Cd3In2S6 [R3] by r²SCAN+rVV10 → nearest-neighbour bond length d(Cd–S) 2.45 Å, nearest-neighbour bond length d(In–S) 2.48 Å
Zn<sub>2</sub>CuSr [R-3m, No. 166] by r2SCAN → abs(C<sub>Q</sub>) for Cu 18.3 MHz, highest zero-field quadrupole resonance frequency of the Cu nuclei 9.14 MHz, principal component of the electric field gradient at the zinc site 8.23 ×10²¹ V/m², η<sub>Q</sub>(Zn) 0.00, abs(C<sub>Q</sub>) for Zn 24.3 MHz, highest zero-field quadrupole resonance frequency of the Zn nuclei 7.28 MHz
ordered SrIn<sub>0.5</sub>Ga<sub>0.5</sub> [P2<sub>1</sub>/m, No. 11] by r2SCAN → bulk modulus B<sub>0</sub> 30 GPa
La<sub>4</sub>SiBi<sub>2</sub> [I-42d, No. 122] by r²SCAN+rVV10 → average QTAIM atomic volume of La 25.9 Å^3, average QTAIM atomic volume of Si 36.3 Å^3, average QTAIM atomic volume of Bi 43.1 Å^3
Sc11Ag4Al9 [Cmmm] by r2SCAN → imaginary part of the dielectric constant due to interband transitions at 0.5 eV 54, imaginary part of the dielectric constant due to interband transitions at 0.75 eV 39, imaginary part of the dielectric constant due to interband transitions at 1 eV 33, imaginary part of the dielectric constant due to interband transitions at 1.25 eV 31, imaginary part of the dielectric constant due to interband transitions at 1.5 eV 29, imaginary part of the dielectric constant due to interband transitions at 2 eV 24
Th<sub>6</sub>As<sub>2</sub>P<sub>3</sub>S [C2/m, No. 12] by r²SCAN+rVV10 → width of the hyperbolic frequency range 0.00 eV, average interband ε₂ between 800 and 2500 nm 19
GaFe<sub>8</sub>Ta<sub>3</sub> [P3m1, No. 156] by r2SCAN → density of states at the Fermi level with spin-orbit coupling 0.56 per eV per atom
CrAc<sub>2</sub>TeO<sub>8</sub> [P-1, No. 2] by r2SCAN → principal component of the electric field gradient at the tellurium site 12.9 ×10²¹ V/m², η<sub>Q</sub>(Te) 0.85
YIr12B6 [R-3m] by r2SCAN → plasma frequency 2.67 eV, √⟨v_F²⟩ 2.17 ×10⁵ m/s, ρ·λ 16.7 ×10⁻¹⁶ Ω m², ω<sub>p</sub>,min 2.64 eV, largest principal value of ω<sub>p</sub> 2.73 eV, best-axis ρλ 16.0 ×10⁻¹⁶ Ω m²
Sr3Ni [Cmcm] by r²SCAN+rVV10 → real part of the dielectric function at 633 nm -8.3, imaginary relative permittivity (2nk) at 633 nm 12
ZnNi<sub>4</sub>Ca<sub>2</sub>Sb<sub>3</sub> [P-4m2, No. 115] by r2SCAN → dip position in the reflection spectrum 400 nm, R at the reflectance dip 30 %
Ti5Tc4Cu [P4/mmm] by r2SCAN → unscreened Drude plasma energy 4.85 eV, unscreened plasma energy (minimum over polarisation directions) 4.41 eV, energy of the lowest plasmon mode 11.42 eV, percentage of solar radiation absorbed by an opaque slab 41 %, visible light transmittance of a 10 nm film 15 %, width of the hyperbolic frequency range 0.00 eV
ordered VBr<sub>2.5</sub>Cl<sub>0.5</sub> [P1, No. 1] by r²SCAN+U+rVV10 → average QTAIM charge of V 1.64 e, average QTAIM charge of Br -0.53 e, average QTAIM charge of Cl -0.62 e
orthorhombic UI₂Cl [Cmcm] by r²SCAN+rVV10 shifted to the HSE06 gap → RI at 589 nm (along a) 1.55, refractive index along the b axis at 589 nm 2.11, index of refraction for c-polarized light (589 nm) 2.41
Zn<sub>5</sub>Pt<sub>4</sub>Y<sub>2</sub> [Fmmm, No. 69] by r2SCAN → perceptual lightness L* 78, CIELAB a* 3, b* coordinate in CIELAB colour space 8, colour coordinate C* (CIELAB) 9
Sn<sub>2</sub>CuPtLa [P2<sub>1</sub>/m, No. 11] by r2SCAN → principal component of the electric field gradient at the lanthanum site 7.12 ×10²¹ V/m², η<sub>Q</sub>(La) 0.02, abs(C<sub>Q</sub>) for La 35.5 MHz, highest zero-field quadrupole resonance frequency of the La nuclei 7.60 MHz, principal component of the electric field gradient at the copper site -1.71 ×10²¹ V/m², η<sub>Q</sub>(Cu) 0.20
Ce<sub>3</sub>LiNa<sub>3</sub>S<sub>8</sub> [R-3m, No. 166] by r2SCAN → energy separation between the two highest valence bands 0.06 eV
AlYLa<sub>2</sub> [P4mm, No. 99] by r2SCAN → computed E<sub>g</sub> 0.00 eV
Sc<sub>6</sub>NiSe<sub>5</sub> [C2/m, No. 12] by r2SCAN → real part of the dielectric function at 633 nm 4.1, imaginary relative permittivity (2nk) at 633 nm 6.3
WBaO<sub>4</sub> [I4<sub>1</sub>/amd, No. 141] by r2SCAN → average volume per atom 19.3 Å3/atom
InSc<sub>2</sub>Te<sub>4</sub> [Cmcm, No. 63] by r²SCAN+rVV10 → imaginary part of the dielectric constant due to interband transitions at 3 eV 13, imaginary part of the dielectric constant due to interband transitions at 5 eV 8.1
IrPt2Zn3 [Cmmm] by r2SCAN → unscreened Drude plasma energy 5.59 eV, unscreened plasma energy (minimum over polarisation directions) 5.37 eV, energy of the lowest plasmon mode 19.71 eV, plasmonic quality factor −ε<sub>1</sub>/ε<sub>2</sub> at 633 nm 0.24, percentage of solar radiation absorbed by an opaque slab 39 %, visible light transmittance of a 10 nm film 25 %
Pd<sub>4</sub>MnMg<sub>2</sub>Sb [R-3m, No. 166], Sb-121 Mossbauer data by r2SCAN → Sb isomer shift relative to InSb 1.86 mm/s, antimony nuclear quadrupole coupling e²Qq -0.68 mm/s, principal component of the electric field gradient at the antimony site 1.56 ×10²¹ V/m², η<sub>Q</sub>(Sb) 0.00
ZnMg<sub>3</sub>Sr [P2<sub>1</sub>/m, No. 11] by r2SCAN → nearest-neighbour bond length d(Mg–Zn) 2.78 Å, nearest-neighbour bond length d(Sr–Zn) 3.24 Å
Nb2V3Mo3 [Immm] by r2SCAN → nearest-neighbour bond length d(V–Mo) 2.58 Å, d<sub>NN</sub>(Nb–Nb) 2.73 Å
RhLaCa<sub>2</sub>O<sub>6</sub> [P2<sub>1</sub>/c, No. 14] by r2SCAN → calcium 3d density of states at the Fermi energy per eV per calcium atom 0.017, lanthanum 5d density of states at the Fermi energy per eV per lanthanum atom 0.036, lanthanum 4f density of states at the Fermi energy per eV per lanthanum atom 0.014, rhodium 4d density of states at the Fermi energy per eV per rhodium atom 0.79, oxygen 2p density of states at the Fermi energy per eV per oxygen atom 0.11
CrO<sub>3</sub> [Pnma, No. 62] by r²SCAN+rVV10 shifted to the HSE06 gap → long-wavelength refractive index 2.25, ε<sub>∞</sub> 5.09, real part of the complex refractive index at 589 nm 2.40, Δn(λ → ∞) 0.239, birefringence Δn at 589 nm 0.245, threshold energy for direct absorption of 1 per micrometer 3.00 eV; vs measured: CrO3 (Ama2): refractive index 1.874 (film, at 564 nm)
Sc<sub>2</sub>BiBa<sub>3</sub>O<sub>9</sub> [P-3m1, No. 164] by r2SCAN → average QTAIM atomic volume of Ba 22.6 Å^3, average QTAIM atomic volume of Bi 11.8 Å^3, average QTAIM atomic volume of Sc 8.2 Å^3, average QTAIM atomic volume of O 13.9 Å^3
Ba2Sc2(B2O5)(BO3)2 [C2/c] by r²SCAN shifted to the HSE06 gap → n(589 nm) at 35° from c 1.76, refractive index along the b axis at 589 nm 1.78, refractive index at 589 nm in a direction 24° from the a axis 1.79
Os<sub>2</sub>Sc [P6<sub>3</sub>/mmc, No. 194] by r2SCAN → principal component of the electric field gradient at the scandium site -0.12 ×10²¹ V/m², η<sub>Q</sub>(Sc) 0.00, abs(C<sub>Q</sub>) for Sc 0.660 MHz, highest zero-field quadrupole resonance frequency of the Sc nuclei 0.141 MHz
TaZrMnO<sub>6</sub> [P4<sub>2</sub>nm, No. 102] by r²SCAN+U → magnetic moment per atom 0.00 μB per atom
C<sub>30</sub>H<sub>28</sub>Cu<sub>2</sub>N<sub>6</sub>O<sub>12</sub> [P-1, No. 2] by r²SCAN+rVV10 → nearest-neighbour bond length d(Cu–O) 1.94 Å